Simulation summary

PET-OMAD-S (machine-learned potential) gives Mo<sub>4</sub>Ta<sub>4</sub>W<sub>3</sub> (space group C2/m) a lowest optical phonon frequency at Γ (imaginary shown as negative) of 54.47 1/cm.

PET-MAD-S 1.6 (machine-learned potential) predicts that Ti2NbRu6Al3 (space group P-3m1) has a lowest optical phonon frequency at Γ (imaginary shown as negative) of 104.5 1/cm.

MACE-MPA-0 (machine-learned potential) predicts that Ag<sub>2</sub>AlCu<sub>3</sub> (space group P2/m) has a lowest optical phonon frequency at Γ (imaginary shown as negative) of 55.19 1/cm.

DFT-PBEsol gives PdTa<sub>3</sub> (space group Cmmm) a lowest optical phonon frequency at Γ (imaginary shown as negative) of 62.06 1/cm.

DFT-PBEsol gives HfNbPd (space group P4/nmm) a lowest optical phonon frequency at Γ (imaginary shown as negative) of 62.81 1/cm.

MACE-MPA-0+D3(BJ) (machine-learned potential) gives GeSSe<sub>3</sub>Sn (space group P2<sub>1</sub>/m) a lowest optical phonon frequency at Γ (imaginary shown as negative) of 40.47 1/cm.

DFT-PBEsol predicts that AsN<sub>2</sub>SZr<sub>4</sub> (space group P-6m2) has a lowest optical phonon frequency at Γ (imaginary shown as negative) of 107.4 1/cm.

PET-MAD-S 1.6+D3(BJ) (machine-learned potential) predicts that double perovskite CaF<sub>6</sub>He<sub>2</sub>Zr has a lowest optical phonon frequency at Γ (imaginary shown as negative) of 14.80 1/cm.

DFT-PBEsol gives Al<sub>4</sub>GaPt (space group I4<sub>1</sub>/amd) a lowest optical phonon frequency at Γ (imaginary shown as negative) of 107.4 1/cm.

DFT-PBEsol predicts that Cu<sub>4</sub>Ni<sub>5</sub> (space group I4/mmm) has a lowest optical phonon frequency at Γ (imaginary shown as negative) of 166.5 1/cm.

SevenNet-l3i5 (machine-learned potential) gives CsF<sub>6</sub>HgNa (space group P312) a lowest optical phonon frequency at Γ (imaginary shown as negative) of 42.45 1/cm.

Stillinger-Weber (force field) predicts that Cd<sub>5</sub>SSe<sub>3</sub>Te (space group R3m) has a lowest optical phonon frequency at Γ (imaginary shown as negative) of 38.25 1/cm.

MEAM (force field) predicts that AlPt<sub>5</sub> (space group P-62m) has a lowest optical phonon frequency at Γ (imaginary shown as negative) of 85.40 1/cm.

MACE-MPA-0 (machine-learned potential) predicts that Ba<sub>2</sub>O<sub>7</sub>Ta<sub>2</sub> (space group C2/m) has a lowest optical phonon frequency at Γ (imaginary shown as negative) of 60.60 1/cm.

DFT-PBEsol gives CdGaSbTe (space group R3m) a lowest optical phonon frequency at Γ (imaginary shown as negative) of 33.71 1/cm.

PET-OMAD-S (machine-learned potential) predicts that Cu<sub>2</sub>GeInLa (space group P4/nmm) has a lowest optical phonon frequency at Γ (imaginary shown as negative) of 38.14 1/cm.